Relaxed structures from a DFT study of a free-standing (101) film of 6 cation layers cut from anatase (I41/amd) TiO2; 2×1 cell, bare, doped with 1 Y for Ti and 1 interstitial H per 39 Å² cell

They can include metastable forms, forms that only their symmetry keeps from distorting, and reference structures, such as a clean host or a free molecule. Many lattices were held, and may come from another functional. Learned potentials proposed many of the starting structures, and made any amorphous part.

A film (1 H, 48 O, 23 Ti and 1 Y atoms), relaxed in r2SCAN+rVV10:
73
Lattice="7.5494 0 0 1.8873 5.1251 0 0 0 34.6" pbc="T T F"
O 3.791 3.144 6.981
O 7.566 3.143 6.981
O 3.79 0.131 7.629
O 7.565 0.131 7.629
Ti 3.79 4.743 7.844
Ti 7.565 4.743 7.843
O 1.903 1.581 8.386
O 5.678 1.581 8.386
Ti 3.791 1.966 8.397
Ti 7.565 1.965 8.397
O 7.564 3.807 9.35
O 3.789 3.807 9.35
O 3.79 1.561 10.437
O 7.565 1.561 10.438
Ti 3.79 3.311 11.281
Ti 7.563 3.31 11.277
O 1.901 3.716 11.361
O 5.677 3.716 11.361
O 1.902 0.084 11.912
O 5.676 0.085 11.91
Ti 3.789 0.456 12
Ti 7.563 0.452 12.003
O 3.788 2.268 12.82
O 7.563 2.269 12.82
O 3.789 0.08 13.955
O 7.562 0.079 13.956
Ti 3.788 1.88 14.747
Ti 7.56 1.882 14.735
O 1.899 2.269 14.854
O 5.675 2.268 14.854
O 3.788 3.75 15.417
O 7.562 3.751 15.418
Ti 1.9 4.118 15.539
Ti 5.675 4.129 15.531
O 3.785 0.825 16.313
O 7.565 0.825 16.311
O 1.901 3.77 17.467
O 5.673 3.772 17.46
Ti 3.79 0.464 18.246
Ti 7.56 0.472 18.214
O 5.676 0.847 18.349
O 1.899 0.85 18.357
O 3.787 2.323 18.93
O 7.562 2.327 18.922
Ti 5.675 2.713 19.036
Ti 1.899 2.693 19.062
O 1.905 4.534 19.81
O 5.671 4.522 19.814
O 5.678 2.342 20.953
O 1.895 2.361 20.987
Ti 1.893 4.201 21.7
Ti 5.675 4.157 21.774
O 7.562 4.541 21.852
O 3.787 4.58 21.856
O 3.783 0.9 22.423
O 7.563 0.919 22.447
Ti 5.668 1.313 22.519
Ti 1.907 1.278 22.583
O 5.628 3.067 23.32
O 1.958 3.153 23.321
O 5.627 0.793 24.427
O 1.935 0.965 24.53
Ti 1.91 2.761 25.156
O 7.55 3.017 25.174
Ti 5.695 2.587 25.391
O 3.809 2.985 25.39
Ti 7.543 4.932 25.941
O 1.742 4.39 26.302
Y 3.821 4.987 26.368
O 5.861 4.287 26.454
O 5.721 1.437 26.811
O 1.795 1.874 27.096
H 1.242 2.455 27.619

A film (1 H, 48 O, 23 Ti and 1 Y atoms), relaxed in r2SCAN+rVV10:
73
Lattice="7.5494 0 0 1.8873 5.1251 0 0 0 34.3" pbc="T T F"
O 3.765 3.13 7.011
O 7.54 3.13 7.011
O 3.765 0.116 7.662
O 7.54 0.116 7.663
Ti 3.765 4.729 7.874
Ti 7.54 4.729 7.873
O 1.878 1.568 8.414
O 5.653 1.568 8.414
Ti 7.54 1.95 8.428
Ti 3.766 1.951 8.427
O 3.765 3.793 9.38
O 7.54 3.793 9.38
O 3.765 1.546 10.467
O 7.54 1.546 10.467
Ti 3.764 3.296 11.31
Ti 7.538 3.295 11.306
O 1.877 3.702 11.39
O 5.652 3.702 11.391
O 1.877 0.07 11.941
O 5.651 0.07 11.94
Ti 3.765 0.441 12.03
Ti 7.539 0.437 12.033
O 7.54 2.254 12.849
O 3.764 2.254 12.85
O 3.763 0.065 13.984
O 7.539 0.065 13.985
Ti 3.765 1.866 14.776
Ti 7.536 1.867 14.763
O 1.876 2.254 14.884
O 5.652 2.254 14.882
O 3.764 3.735 15.449
O 7.538 3.736 15.445
Ti 1.875 4.103 15.569
Ti 5.651 4.114 15.561
O 3.766 0.809 16.343
O 7.539 0.811 16.34
O 1.874 3.757 17.494
O 5.653 3.757 17.491
Ti 7.538 0.459 18.241
Ti 3.768 0.45 18.274
O 1.878 0.838 18.379
O 5.654 0.83 18.384
O 3.766 2.308 18.952
O 7.539 2.313 18.956
Ti 1.879 2.677 19.089
Ti 5.653 2.698 19.068
O 1.898 4.52 19.835
O 5.643 4.509 19.846
O 1.881 2.346 21.01
O 5.642 2.331 20.987
Ti 1.876 4.186 21.722
Ti 5.661 4.143 21.802
O 7.542 4.535 21.857
O 3.772 4.55 21.908
O 3.764 0.889 22.454
O 7.543 0.902 22.458
Ti 5.657 1.293 22.549
Ti 1.888 1.261 22.613
O 1.894 3.147 23.345
O 5.675 3.043 23.36
O 5.59 0.749 24.455
O 1.892 0.967 24.536
Ti 1.877 2.768 25.179
O 7.543 2.906 25.333
O 3.8 3.036 25.32
Ti 5.631 2.566 25.409
Ti 7.486 4.909 25.983
O 1.711 4.449 26.252
Y 3.773 5.001 26.375
O 5.796 4.241 26.462
O 5.515 1.408 26.846
O 2.205 1.9 27.102
H 3.148 2.008 27.289

A film (1 H, 48 O, 23 Ti and 1 Y atoms), relaxed in r2SCAN+rVV10:
73
Lattice="7.5494 0 0 1.8873 5.1251 0 0 0 34.6" pbc="T T F"
O 3.793 3.138 6.977
O 7.568 3.138 6.977
O 3.792 0.125 7.626
O 7.567 0.125 7.626
Ti 3.792 4.738 7.84
Ti 7.567 4.738 7.841
O 1.905 1.575 8.383
O 5.68 1.575 8.383
Ti 3.792 1.959 8.393
Ti 7.567 1.96 8.393
O 3.791 3.802 9.346
O 7.566 3.802 9.347
O 3.792 1.555 10.434
O 7.567 1.555 10.433
Ti 3.791 3.304 11.273
Ti 7.567 3.304 11.278
O 1.905 3.71 11.358
O 5.679 3.71 11.358
O 1.904 0.079 11.906
O 5.679 0.078 11.907
Ti 3.791 0.446 11.999
Ti 7.566 0.45 11.996
O 3.791 2.263 12.817
O 7.565 2.262 12.817
O 3.79 0.073 13.952
O 7.566 0.073 13.95
Ti 3.788 1.874 14.732
Ti 7.566 1.873 14.744
O 1.903 2.261 14.85
O 5.676 2.262 14.85
O 3.789 3.743 15.414
O 7.565 3.743 15.414
Ti 1.903 4.122 15.527
Ti 5.677 4.111 15.535
O 3.791 0.817 16.308
O 7.561 0.817 16.309
O 1.9 3.764 17.457
O 5.677 3.762 17.463
Ti 3.786 0.463 18.211
Ti 7.566 0.456 18.243
O 1.902 0.838 18.346
O 5.675 0.841 18.354
O 3.789 2.319 18.919
O 7.563 2.315 18.927
Ti 1.902 2.705 19.033
Ti 5.675 2.685 19.059
O 1.897 4.514 19.812
O 5.68 4.525 19.807
O 1.902 2.334 20.951
O 5.671 2.352 20.984
Ti 5.667 4.192 21.698
Ti 1.9 4.148 21.772
O 3.786 4.532 21.849
O 7.561 4.571 21.855
O 3.788 0.91 22.445
O 7.558 0.891 22.423
Ti 1.893 1.305 22.518
Ti 5.681 1.27 22.581
O 1.853 3.058 23.318
O 5.73 3.144 23.319
O 1.854 0.784 24.427
O 5.708 0.957 24.529
Ti 5.683 2.752 25.155
O 3.774 3.009 25.174
Ti 1.918 2.577 25.39
O 7.582 2.979 25.385
Ti 3.767 4.922 25.942
O 5.514 4.379 26.307
Y 7.594 4.978 26.368
O 2.085 4.277 26.456
O 1.941 1.428 26.811
O 5.571 1.864 27.094
H 5.035 2.456 27.623

A film (1 H, 48 O, 23 Ti and 1 Y atoms), relaxed in r2SCAN+rVV10:
73
Lattice="7.5494 0 0 1.8873 5.1251 0 0 0 34.3" pbc="T T F"
O 3.775 3.174 7.018
O 7.552 3.174 7.013
O 3.776 0.16 7.666
O 7.551 0.16 7.666
Ti 3.777 4.773 7.882
Ti 7.549 4.774 7.873
O 1.889 1.612 8.42
O 5.663 1.613 8.416
Ti 3.777 1.997 8.433
Ti 7.551 1.994 8.43
O 3.778 3.835 9.387
O 7.548 3.839 9.381
O 3.777 1.59 10.476
O 7.55 1.592 10.468
Ti 3.778 3.336 11.32
Ti 7.548 3.343 11.301
O 1.888 3.747 11.392
O 5.664 3.745 11.399
O 1.89 0.113 11.947
O 5.662 0.114 11.946
Ti 3.776 0.487 12.043
Ti 7.551 0.478 12.036
O 7.552 2.302 12.847
O 3.777 2.297 12.862
O 3.774 0.108 14.002
O 7.555 0.113 13.983
Ti 7.549 1.925 14.748
Ti 3.785 1.902 14.795
O 1.893 2.303 14.888
O 5.665 2.299 14.89
O 3.782 3.778 15.463
O 7.55 3.784 15.451
Ti 1.893 4.145 15.571
Ti 5.665 4.16 15.588
O 7.551 0.873 16.327
O 3.788 0.845 16.366
O 1.891 3.827 17.486
O 5.662 3.791 17.527
Ti 7.547 0.54 18.2
Ti 3.787 0.462 18.31
O 1.901 0.892 18.372
O 5.664 0.857 18.405
O 3.789 2.346 18.95
O 7.547 2.368 18.954
Ti 1.901 2.717 19.083
Ti 5.657 2.728 19.124
O 1.936 4.627 19.811
O 5.657 4.511 19.91
O 1.927 2.448 20.945
O 5.608 2.251 21.061
Ti 1.948 4.243 21.606
Ti 5.704 4.04 21.877
O 7.579 4.356 21.903
O 3.793 4.328 21.964
O 7.463 0.841 22.435
Ti 5.683 1.219 22.642
O 3.926 0.647 22.714
Y 1.94 1.323 22.797
O 5.706 2.956 23.518
O 1.741 3.371 23.717
H 8.35 3.603 23.763
O 5.789 0.754 24.666
O 1.797 0.911 24.938
Ti 5.673 2.671 25.551
O 3.754 3.076 25.647
O 7.559 3.053 25.714
Ti 1.909 2.672 25.904
Ti 7.56 5.037 26.215
O 5.664 4.505 26.372
Ti 3.776 5.017 26.362
O 1.887 4.5 26.634
O 5.599 1.538 27.008
O 1.963 1.487 27.287

A film (1 H, 48 O, 23 Ti and 1 Y atoms), relaxed in r2SCAN+rVV10:
73
Lattice="7.5494 0 0 1.8873 5.1251 0 0 0 34.3" pbc="T T F"
O 3.781 3.161 7.013
O 7.557 3.161 7.008
O 3.782 0.147 7.663
O 7.557 0.147 7.662
Ti 3.782 4.76 7.878
Ti 7.555 4.761 7.869
O 1.895 1.599 8.414
O 5.669 1.6 8.411
Ti 3.782 1.984 8.429
Ti 7.557 1.981 8.425
O 3.783 3.822 9.383
O 7.555 3.826 9.376
O 3.782 1.577 10.472
O 7.557 1.579 10.463
Ti 3.784 3.323 11.316
Ti 7.553 3.33 11.296
O 1.894 3.733 11.389
O 5.67 3.733 11.393
O 1.896 0.1 11.944
O 5.668 0.101 11.941
Ti 3.782 0.474 12.04
Ti 7.557 0.464 12.031
O 7.555 2.29 12.842
O 3.785 2.283 12.857
O 3.781 0.095 13.999
O 7.559 0.101 13.978
Ti 7.552 1.915 14.741
Ti 3.788 1.887 14.792
O 1.897 2.292 14.879
O 5.669 2.285 14.891
O 7.554 3.771 15.45
O 3.786 3.765 15.459
Ti 1.899 4.13 15.566
Ti 5.668 4.147 15.59
O 7.562 0.861 16.321
O 3.783 0.834 16.362
O 1.898 3.814 17.482
O 5.665 3.782 17.527
Ti 7.549 0.532 18.189
Ti 3.794 0.447 18.308
O 1.904 0.871 18.386
O 5.666 0.855 18.387
O 3.792 2.338 18.947
O 7.552 2.352 18.952
Ti 1.911 2.702 19.079
Ti 5.665 2.713 19.134
O 1.894 4.619 19.805
O 5.688 4.501 19.91
O 1.935 2.446 20.944
O 5.598 2.24 21.06
Ti 1.868 4.245 21.59
Ti 5.65 4.027 21.876
O 3.794 4.352 21.929
O 7.586 4.304 21.964
O 7.448 0.849 22.404
O 3.913 0.642 22.694
Ti 5.666 1.204 22.663
Y 1.91 1.326 22.792
O 5.624 2.95 23.519
O 2.148 3.346 23.759
H 3.097 3.549 23.762
O 5.851 0.769 24.649
O 1.876 0.855 24.939
Ti 5.764 2.648 25.557
O 7.662 3.031 25.63
O 3.861 3.048 25.741
Ti 1.98 2.652 25.896
Ti 7.656 5.009 26.177
O 5.777 4.492 26.378
Ti 3.872 4.996 26.39
O 1.966 4.47 26.627
O 5.741 1.503 26.998
O 2.024 1.469 27.292

A film (1 H, 48 O, 23 Ti and 1 Y atoms), relaxed in r2SCAN+rVV10:
73
Lattice="7.5494 0 0 1.8873 5.1251 0 0 0 34.1" pbc="T T F"
O 3.765 3.122 6.978
O 7.541 3.12 6.978
O 3.765 0.111 7.623
O 7.541 0.111 7.626
Ti 3.765 4.723 7.836
Ti 7.54 4.721 7.833
O 1.879 1.559 8.384
O 5.652 1.561 8.383
Ti 3.766 1.942 8.395
Ti 7.54 1.943 8.401
O 3.766 3.788 9.345
O 7.539 3.793 9.344
O 3.764 1.543 10.437
O 7.541 1.548 10.434
Ti 3.764 3.3 11.266
Ti 7.539 3.29 11.265
O 1.878 3.701 11.357
O 5.651 3.703 11.356
O 1.879 0.068 11.91
O 5.651 0.071 11.909
Ti 3.768 0.435 12.002
Ti 7.537 0.43 12.02
O 3.769 2.257 12.815
O 7.536 2.264 12.814
O 7.54 0.078 13.947
O 3.765 0.074 13.969
Ti 3.768 1.895 14.718
Ti 7.538 1.872 14.72
O 1.878 2.264 14.848
O 5.652 2.279 14.852
O 3.773 3.748 15.428
O 7.532 3.745 15.428
Ti 1.872 4.098 15.575
Ti 5.658 4.124 15.554
O 3.786 0.844 16.314
O 7.518 0.827 16.295
O 1.879 3.767 17.439
O 5.653 3.823 17.533
Ti 7.54 0.489 18.192
Ti 3.765 0.558 18.195
O 1.878 0.895 18.318
O 5.652 0.937 18.371
O 3.776 2.369 19.022
O 7.527 2.355 18.962
Ti 1.86 2.707 19.146
Ti 5.667 2.758 19.125
O 1.861 4.539 19.723
O 5.673 4.668 19.864
O 1.804 2.249 21.006
O 5.735 2.568 21.127
Ti 5.674 4.44 21.697
Y 1.874 4.298 21.863
O 3.923 4.71 22.14
O 7.406 4.795 22.215
O 3.785 1.257 22.498
O 7.516 1.258 22.74
Ti 1.959 1.443 22.744
Ti 5.702 1.501 22.737
O 1.998 3.055 23.69
O 5.458 3.309 23.655
H 4.501 3.482 23.702
O 1.951 0.774 24.673
O 5.595 0.972 24.702
Ti 1.9 2.689 25.614
O 7.532 3.093 25.591
Ti 5.68 2.686 25.8
O 3.789 3.052 25.768
Ti 7.542 5.034 26.14
Ti 3.774 5.049 26.213
O 1.868 4.525 26.344
O 5.683 4.54 26.487
O 1.823 1.512 27.057
O 5.734 1.462 27.122

A film (1 H, 48 O, 23 Ti and 1 Y atoms), relaxed in r2SCAN+rVV10:
73
Lattice="7.5494 0 0 1.8873 5.1251 0 0 0 34.2" pbc="T T F"
O 7.558 3.178 7.011
O 3.744 3.159 7.075
O 7.544 0.147 7.694
O 3.757 0.153 7.695
Ti 3.777 4.761 7.937
Ti 7.522 4.769 7.894
O 5.644 1.603 8.412
Ti 7.538 1.978 8.406
O 1.883 1.603 8.479
Ti 3.765 1.999 8.495
O 3.817 3.817 9.438
O 7.481 3.825 9.394
O 7.501 1.551 10.404
O 3.807 1.577 10.596
Ti 7.53 3.37 11.323
O 1.876 3.752 11.313
Ti 3.779 3.298 11.399
O 5.653 3.762 11.518
Ti 7.532 0.491 11.906
O 1.882 0.116 12.032
O 5.66 0.09 12.085
Ti 3.741 0.502 12.233
O 7.584 2.221 12.743
O 3.683 2.355 12.985
H 2.982 4.71 13.985
O 2.045 4.956 14.031
O 3.726 0.211 14.19
Y 7.506 1.913 14.894
Ti 3.755 1.984 15.02
O 5.508 2.544 15.02
O 1.986 2.384 15.242
O 7.536 4.011 15.746
O 3.749 3.974 15.797
Ti 5.602 4.284 15.865
Ti 1.819 4.11 16.088
O 3.811 0.952 16.635
O 7.523 0.772 16.755
O 5.669 3.824 17.796
O 1.845 3.716 17.887
Ti 3.785 0.499 18.584
Ti 7.542 0.499 18.623
O 5.652 0.87 18.747
O 1.892 0.848 18.753
O 7.539 2.326 19.327
O 3.777 2.359 19.295
Ti 5.656 2.762 19.388
Ti 1.89 2.691 19.485
O 1.884 4.508 20.221
O 5.667 4.543 20.178
O 5.651 2.355 21.327
O 1.889 2.329 21.365
Ti 5.661 4.16 22.144
Ti 1.885 4.171 22.159
O 7.545 4.534 22.245
O 3.775 4.53 22.254
O 3.773 0.899 22.801
O 7.546 0.898 22.806
Ti 1.889 1.297 22.915
Ti 5.655 1.314 22.87
O 1.885 3.053 23.735
O 5.662 3.058 23.714
O 1.888 0.805 24.825
O 5.658 0.814 24.807
Ti 1.887 2.659 25.768
Ti 5.661 2.653 25.759
O 3.774 3.038 25.781
O 7.547 3.039 25.775
Ti 3.775 5.001 26.336
Ti 7.546 5.003 26.313
O 1.885 4.488 26.536
O 5.661 4.489 26.533
O 1.885 1.478 27.189
O 5.662 1.477 27.176

A film (1 H, 48 O, 23 Ti and 1 Y atoms), relaxed in r2SCAN+rVV10:
73
Lattice="7.5494 0 0 1.8873 5.1251 0 0 0 34.2" pbc="T T F"
O 3.749 3.166 7.012
O 7.518 3.167 7.026
O 3.748 0.154 7.668
O 7.52 0.154 7.667
Ti 3.744 4.767 7.866
Ti 7.524 4.766 7.889
O 1.858 1.606 8.417
O 5.635 1.604 8.428
Ti 3.746 1.984 8.433
Ti 7.521 1.991 8.443
O 3.741 3.839 9.377
O 7.529 3.829 9.395
O 3.746 1.591 10.464
O 7.524 1.584 10.488
Ti 3.745 3.348 11.286
Ti 7.528 3.326 11.33
O 1.861 3.74 11.408
O 5.637 3.748 11.388
O 1.859 0.113 11.95
O 5.639 0.109 11.952
Ti 3.751 0.471 12.039
Ti 7.521 0.481 12.062
O 3.757 2.313 12.834
O 7.52 2.289 12.875
O 3.758 0.133 13.977
O 7.516 0.103 14.025
Ti 3.747 1.954 14.712
Ti 7.533 1.877 14.811
O 1.858 2.296 14.883
O 5.646 2.302 14.897
O 3.745 3.79 15.445
O 7.533 3.778 15.45
Ti 1.858 4.136 15.627
Ti 5.652 4.144 15.574
O 3.726 0.93 16.31
O 7.561 0.817 16.407
O 5.665 3.884 17.44
O 1.802 3.686 17.567
Ti 3.697 0.546 18.108
Ti 7.494 0.35 18.326
O 5.65 0.676 18.395
O 1.886 0.612 18.495
O 3.627 2.288 18.918
O 7.659 2.093 19.172
Ti 1.857 2.644 19.216
Y 5.649 2.744 19.283
O 1.791 4.432 20.015
O 5.897 4.812 20.173
H 6.851 4.991 20.183
O 2.01 2.313 21.207
O 5.606 2.41 21.443
Ti 1.935 4.161 21.963
O 3.815 4.548 22.084
O 7.586 4.55 22.187
Ti 5.675 4.155 22.274
O 7.591 0.903 22.668
Ti 1.924 1.35 22.777
O 3.808 0.887 22.887
Ti 5.71 1.284 22.888
O 1.913 3.072 23.594
O 5.717 3.1 23.784
O 1.863 0.827 24.742
O 5.756 0.835 24.809
Ti 1.92 2.655 25.683
O 3.805 3.047 25.72
Ti 5.698 2.677 25.791
O 7.591 3.055 25.765
Ti 3.795 5.017 26.248
Ti 7.601 5.01 26.306
O 1.928 4.497 26.494
O 5.693 4.509 26.499
O 1.936 1.495 27.106
O 5.685 1.478 27.188

A film (1 H, 48 O, 23 Ti and 1 Y atoms), relaxed in r2SCAN+rVV10:
73
Lattice="7.5494 0 0 1.8873 5.1251 0 0 0 34.2" pbc="T T F"
O 3.755 3.167 7.048
O 7.548 3.163 7.016
O 3.761 0.157 7.674
O 7.543 0.158 7.679
Ti 3.77 4.765 7.916
Ti 7.536 4.771 7.854
O 5.65 1.608 8.425
Ti 7.539 1.984 8.446
O 1.879 1.603 8.452
Ti 3.766 1.993 8.463
O 3.783 3.82 9.419
O 7.527 3.858 9.373
O 3.762 1.578 10.521
O 7.538 1.616 10.471
Ti 7.537 3.368 11.263
Ti 3.769 3.309 11.366
O 5.651 3.726 11.433
O 1.885 3.763 11.385
O 1.885 0.103 11.961
O 5.647 0.128 11.952
Ti 3.755 0.469 12.093
Ti 7.541 0.471 12.064
O 7.591 2.371 12.839
O 3.746 2.26 12.924
O 7.559 0.173 13.946
O 5.626 5.118 14.077
Ti 7.613 1.941 14.638
Ti 3.835 1.77 14.858
O 5.679 2.097 14.903
O 1.891 2.043 14.975
O 7.442 3.668 15.495
O 3.924 3.52 15.698
Ti 5.674 4.083 15.69
Y 1.925 4.141 15.81
O 3.828 0.737 16.517
O 7.368 1.105 16.666
H 6.429 1.346 16.714
O 5.732 3.733 17.752
O 1.869 3.855 17.968
Ti 3.797 0.447 18.471
O 1.889 0.883 18.609
O 5.662 0.856 18.67
Ti 7.569 0.476 18.76
O 3.779 2.313 19.236
Ti 5.65 2.757 19.35
O 7.558 2.332 19.39
Ti 1.906 2.713 19.422
O 5.627 4.538 20.116
O 1.927 4.572 20.277
O 5.638 2.354 21.312
O 1.926 2.357 21.353
Ti 5.668 4.152 22.112
Ti 1.887 4.16 22.214
O 7.548 4.53 22.219
O 3.786 4.533 22.262
O 3.782 0.895 22.783
O 7.553 0.903 22.805
Ti 1.903 1.292 22.878
Ti 5.658 1.32 22.853
O 1.886 3.053 23.743
O 5.672 3.06 23.694
O 1.9 0.806 24.81
O 5.66 0.81 24.792
Ti 5.667 2.644 25.746
Ti 1.891 2.645 25.775
O 3.78 3.029 25.77
O 7.553 3.029 25.769
Ti 3.782 4.99 26.312
Ti 7.552 4.995 26.297
O 1.891 4.481 26.523
O 5.668 4.481 26.517
O 1.89 1.461 27.184
O 5.667 1.468 27.162
